First-principles data

[HSE06 on r²SCAN geometries] a-InGaZnO₄ cooled at a rate of 3 × 10¹² K/s, O atom (bonded to 2 In and 1 Ga; 2.87 Å from the defect) at an O vacancy (charge +2; the missing O was bonded to 2 Ga and 2 Zn; nearest metals Ga at 2.1 Å, Zn at 2.2 Å, Zn at 2.3 Å, Ga at 2.3 Å and In at 3.4 Å) (remark: such values missed their lab check; a learned potential made the glass): nuclear quadrupole coupling constant C_Q of ¹⁷O = 4.85 MHz